Simulation summary

Formula  Space group  Case  Method  Remark  Result
ZrTa2 (10-10)  P63/mmc, hexagonal  slab thickness = 4.8 Å  r2SCAN  -  mean nearest-neighbour (NN) spacing 2.784 Å; slab thickness between the outermost nuclei 3.054 Å; smallest interatomic separation 2.682 Å
NiGeO3 (0001)  R-3, rhombohedral  slab thickness = 9.1 Å  HSE06  -  mean nearest-neighbour (NN) spacing 1.883 Å; slab thickness between the outermost nuclei 7.672 Å; smallest interatomic separation 1.847 Å
ullmannite-type IrSbSe (001)  P213, cubic  slab thickness = 12.4 Å  HSE06  -  mean nearest-neighbour (NN) spacing 2.503 Å; slab thickness between the outermost nuclei 10.85 Å; smallest interatomic separation 2.366 Å
K2CuO2 (110)  I4/mmm, tetragonal  slab thickness = 10.9 Å  r2SCAN  -  mean nearest-neighbour (NN) spacing 2.107 Å; slab thickness between the outermost nuclei 8.266 Å; smallest interatomic separation 1.718 Å
Pt7Au2 (0001)  P-31m, trigonal  slab thickness = 6.9 Å  r2SCAN  -  mean nearest-neighbour (NN) spacing 2.763 Å; slab thickness between the outermost nuclei 4.674 Å; smallest interatomic separation 2.741 Å
ScAu3 (001)  Pmmn, orthorhombic  slab thickness = 10.0 Å  r2SCAN  -  mean nearest-neighbour (NN) spacing 2.834 Å; slab thickness between the outermost nuclei 8.234 Å; smallest interatomic separation 2.795 Å
VRh2  Pnma  (010) surface, 8.1 Å film  r2SCAN  -  mean nearest-neighbour (NN) spacing 2.416 Å; slab thickness between the outermost nuclei 6.107 Å; smallest interatomic separation 2.362 Å
Ga4TeS3  Cm, monoclinic  two-dimensional crystal, 1-layer-thick film  HSE06+D3  -  mean nearest-neighbour (NN) spacing 2.381 Å; geometric thickness (center to center of the outermost atoms) 4.885 Å; cell parameter a 3.736 Å; b lattice parameter 6.425 Å
NaTaBr6  C2/m, monoclinic  two-dimensional crystal, 1-layer-thick film  HSE06+D3  -  mean nearest-neighbour (NN) spacing 2.561 Å; geometric thickness (center to center of the outermost atoms) 3.619 Å; cell parameter a 8.103 Å; b lattice parameter 11.16 Å
Cr5MnRh6 (010)  Cmmm, orthorhombic  slab thickness = 5.6 Å  PBEsol  not the ground state; doubtful  mean nearest-neighbour (NN) spacing 2.551 Å; slab thickness between the outermost nuclei 4.126 Å; smallest interatomic separation 2.498 Å
Li2RuBr6  P-31m, trigonal  two-dimensional crystal, 1-layer-thick film  r²SCAN+D3(BJ)  -  mean nearest-neighbour (NN) spacing 2.536 Å; geometric thickness (center to center of the outermost atoms) 2.907 Å; cell parameter a 6.515 Å
Hf2CBi (11-20)  P63/mmc, hexagonal  slab thickness = 3.4 Å  r2SCAN  -  mean nearest-neighbour (NN) spacing 2.380 Å; slab thickness between the outermost nuclei 3.450 Å; smallest interatomic separation 2.164 Å
Ge6SnTe8  R-3, rhombohedral  two-dimensional crystal, 2-layer-thick film  r²SCAN+rVV10  -  mean nearest-neighbour (NN) spacing 2.722 Å; geometric thickness (center to center of the outermost atoms) 9.044 Å; average layer-to-layer distance 5.749 Å
Nb4W3Mo2  P-3m1  (10-10) surface, 7.8 Å film  r2SCAN  -  mean nearest-neighbour (NN) spacing 2.629 Å; slab thickness between the outermost nuclei 6.314 Å; smallest interatomic separation 2.509 Å
BaPd4Ge4 (101)  I4/m, tetragonal  slab thickness = 8.3 Å  r2SCAN  -  mean nearest-neighbour (NN) spacing 2.559 Å; slab thickness between the outermost nuclei 6.917 Å; smallest interatomic separation 2.415 Å
FeCoPt2 (110)  Pmmm, orthorhombic  slab thickness = 8.7 Å  PBEsol  -  mean nearest-neighbour (NN) spacing 2.564 Å; slab thickness between the outermost nuclei 6.462 Å; smallest interatomic separation 2.506 Å
Pd5In2Ge  Pbam  (100) surface, 11.2 Å film  r2SCAN  -  mean nearest-neighbour (NN) spacing 2.570 Å; slab thickness between the outermost nuclei 10.00 Å; smallest interatomic separation 2.419 Å
Ir2NiGe4 (001)  C2/m, monoclinic  slab thickness = 11.1 Å  r2SCAN  -  mean nearest-neighbour (NN) spacing 2.388 Å; slab thickness between the outermost nuclei 8.618 Å; smallest interatomic separation 2.360 Å
Sc2Pd2Sn (0001)  R-3m, rhombohedral  slab thickness = 14.7 Å  r2SCAN  -  mean nearest-neighbour (NN) spacing 2.764 Å; slab thickness between the outermost nuclei 13.25 Å; smallest interatomic separation 2.731 Å
ZrSnS4  Pmn21  sheet, 1 layer  r²SCAN+rVV10  -  mean nearest-neighbour (NN) spacing 2.557 Å; geometric thickness (center to center of the outermost atoms) 2.919 Å; cell parameter a 3.657 Å; b lattice parameter 6.411 Å
RhNi5Cu6 (001)  P2/m, monoclinic  slab thickness = 12.3 Å  PBEsol  -  mean nearest-neighbour (NN) spacing 2.444 Å; slab thickness between the outermost nuclei 10.30 Å; smallest interatomic separation 2.409 Å
In2Al3Sb5  I-4m2  (100) surface, 8.9 Å film  HSE06  -  mean nearest-neighbour (NN) spacing 2.696 Å; slab thickness between the outermost nuclei 7.681 Å; smallest interatomic separation 2.640 Å
Ta3Mo4  -  thin film exposing the (001) face, ≈11-Å-thick layer, film plane {100} in the underlying cubic frame, outermost Mo exchanged for W  PBEsol  -  mean nearest-neighbour (NN) spacing 2.718 Å; geometric thickness (center to center of the outermost atoms) 9.393 Å; distance from a substituted site to the nearest host atom in the film 2.684 Å
RbCaSb (100)  P4/nmm, tetragonal  slab thickness = 13.3 Å  HSE06  -  mean nearest-neighbour (NN) spacing 3.287 Å; slab thickness between the outermost nuclei 10.67 Å; smallest interatomic separation 3.011 Å